Calculated properties

Task: estimate the HSE06 on r²SCAN geometries result for Ir_i in amorphous Hf2Si2O5N2 (E_F = E_g/2 above the VBM) (remark: not checked against measurements; a learned potential made the glass; no lower charge was tried).
Answer: most stable charge state 1 e

Q: What does HSE06 on r²SCAN geometries give for Mo on Si's site at the 90° Shockley partial in Si [Fd-3m] (Burgers vector 1/6⟨112⟩, line along ⟨110⟩, glide plane (111), core structure: glide set, with the single-period reconstruction, one defect per 15.4 Å of line) (remark: not checked against measurements)?
A: The most stable charge state (at the core, Fermi level at mid-gap) is -1 e, the most stable charge state (in the bulk, Fermi level at mid-gap) is 0.00 e, the transition level above the bulk valence band (0/-1, at the core) is 0.54 eV and the transition level above the bulk valence band (0/-1, in the bulk) is 1.12 eV.

Q: What does DD-PBE0 on r²SCAN geometries give for Ga_i in amorphous La2Si2O7 (E_F = E_g/2 above the VBM) (remark: not checked against measurements; a learned potential made the glass)?
A: The most stable charge state is 3 e.

Q: What does HSE06 on r²SCAN geometries give for Rh_i in amorphous As2Se3 (E_F = E_g/2 above the VBM) (remark: the same calculation in r2SCAN missed its lab check; a learned potential made the glass; no lower charge was tried; the guest binds to a flaw of the glass in some cells)?
A: The most stable charge state is -1 e.

Q: What does r²SCAN give for a single Ti impurity in porous organosilicate glass (SiCOH) with methyl groups numbering two-thirds of the Si atoms (E_F = E_g/2 above the VBM) (remark: not checked against measurements; the glass is a bond-switching model; a higher charge may be more stable)?
A: The most stable charge state is 1 e.

Q: What does PBEsol on r²SCAN geometries give for tantalum interstitial in hydrogenated SiCN glass, 39 at.% hydrogen (E_F = E_g/2 above the VBM) (remark: not checked against measurements; the glass is a bond-switching model; no lower charge was tried; this method may prefer other sites)?
A: The most stable charge state is 1 e.

Q: What does HSE06 on r²SCAN geometries give for interstitial H at the perfect 60° dislocation in C [Fd-3m] (Burgers vector 1/2⟨110⟩, line along ⟨110⟩, glide plane (111), core structure: glide set, with a 5/7 ring and its core atoms paired along the line, one defect per 10.1 Å of line) (remark: not checked against measurements)?
A: The most stable charge state (at the core, Fermi level at mid-gap) is 0.00 e, the most stable charge state (in the bulk, Fermi level at mid-gap) is 0.00 e, the transition level above the bulk valence band (+1/0, at the core) is 0.58 eV, the transition level above the bulk valence band (0/-1, at the core) is 3.02 eV, the transition level above the bulk valence band (+1/0, in the bulk) is 1.55 eV and the transition level above the bulk valence band (0/-1, in the bulk) is 3.97 eV.

Q: What does r²SCAN give for Ag_i in amorphous HfSiO4 (E_F = E_g/2 above the VBM) (remark: not checked against measurements; a learned potential made the glass)?
A: The most stable charge state is 1 e.

Q: What does r²SCAN+rVV10 on r²SCAN geometries give for an extra Ir atom in amorphous SiOₓ with x = 1.75 (Fermi level at mid-gap) (remark: not checked against measurements; the glass is a bond-switching model; no lower charge was tried)?
A: The most stable charge state is -1 e.

Q: What does r²SCAN give for Y_i in amorphous AlN (E_F = E_g/2 above the VBM) (remark: not checked against measurements; a learned potential made the glass)?
A: The most stable charge state is 1 e.

Q: What does r²SCAN+rVV10 on r²SCAN geometries give for one W interstitial in organosilicate glass (SiCOH) with one CH3 per Si (E_F = E_g/2 above the VBM) (remark: not checked against measurements; the glass is a bond-switching model; no lower charge was tried)?
A: The most stable charge state is 0.00 e.

Q: What does DD-PBE0 on r²SCAN geometries give for Ir_i in amorphous Y2O3 (E_F = E_g/2 above the VBM) (remark: not checked against measurements; a learned potential made the glass)?
A: The most stable charge state is 1 e.